Compound	Case	Theory	Remark	Result
threefold-coordinated C atom on a top-layer Si site (three C neighbors, one dangling bond) near the polar 4H-SiC/SiO2 interface in model 4	0.9 Å into the 4H-SiC from interface 1, the Si face, (0001), of 4H-SiC against SiO2, total charge 0, reaction: C-Cl + H2O → C-OH + HCl	HISS	one path at one site in one model; the bonds that change differ from those named; not checked against measurements	forward barrier height 2.63 eV; activation energy for the reverse reaction, Ea,r 2.31 eV; total-energy change from initial to final state 0.32 eV
a regular Si-O bond near the interface of SiO2 on Si(001)	0.7 Å into the amorphous SiO2 from interface 1, total charge 0, reaction: Si-O + NH3 → Si-NH2 + H-O	DFT (r2SCAN)	one path at one site in one model; the bonds that change differ from those named; more than one step, with one saddle converged; not checked against measurements	forward barrier height 2.39 eV; activation energy for the reverse reaction, Ea,r 0.70 eV